Q: What does r2SCAN+rVV10 give for the etch step (*Ge)SiH3 + H2O(g) → *GeH + SiH3(OH)(g) (H2O breaking the last Si-Ge back bond) on hydrogen-terminated germanium (111) with one Ge-H bond per top-layer atom (cell area 1.25 nm²) (remark: its k-points omit Γ, so the gap may be too wide)?
A: The slab HOMO energy vs. vacuum before the reaction step is -4.67 eV, the position of the slab's lowest empty level prior to reaction, with the vacuum level set to zero is -3.19 eV and the highest occupied orbital energy ε_HOMO of the slab relative to E_vac (post-step, any volatile product removed) is -4.69 eV.

Task: estimate the r2SCAN+rVV10 result for the reaction N-SiH(NMe2)2* + N → N-SiH(NMe2)(NMeCH2)* + NH (hydrogen abstraction by a radical; following N-H* + SiH(NMe2)3 → N-SiH(NMe2)2* + HNMe2; the grafted Si is bonded to one NH of the surface) on (0001) surface of β-Si₃N₄ covered with NH₂ (6.0 nm⁻²) and NH (6.0 nm⁻²) (cell area 1.50 nm²).
Answer: slab HOMO energy vs. vacuum before reaction -4.39 eV, slab ε_LUMO referenced to the vacuum level (before reaction) -0.66 eV and Δμ_z per cell at the TS relative to the surface before reaction (z along the outward normal) -0.04 e Å

Task: estimate the r2SCAN+rVV10 result for the etch step (*O)SiF2(CH3) + HF(g) → *OH + SiF3(CH3)(g) (HF breaking the last Si-O back bond) on α-cristobalite SiO2(101) with 4.9 single silanols per nm² (1.63 nm² cell).
Answer: slab HOMO energy vs. vacuum before the reaction step -8.14 eV, position of the slab's lowest empty level prior to reaction, with the vacuum level set to zero -1.44 eV and transition-state shift in the cell's outward dipole moment, referenced to the surface before the step -0.31 e Å